Calculated properties

a-Al2O3 on a-In3GaZn2O8, O atom (bonded to 3 Al at 1.83 to 1.93 Å; 4.7 Å from the defect's centre; 4.0 Å into the amorphous Al2O3 from the interface) at an O vacancy (charge +2; 0.4 Å into the amorphous Al2O3 from the interface) in a stack by HSE06 (remark: one small model of the interface; includes a wider rearrangement of the stack) -> oxygen partial atomic charge (IAO scheme, ground state) -0.87 e
β-Si3N4 in P63/m, Se on N's site, 2c (on the threefold axis) N site, charge -1, no free-carrier scattering, 1e20 defects/cm³, averaged over directions by HSE06 (partly with r2SCAN force constants) + T-matrix and Boltzmann transport (remark: the same calculation in r2SCAN missed its lab check on dopants that give free carriers; may not be converged in the phonon mesh; this method makes the pure crystal's conductivity far too high) -> lattice thermal conductivity κ_L at 300 K in the mass-only approximation for defect scattering 110 W m⁻¹ K⁻¹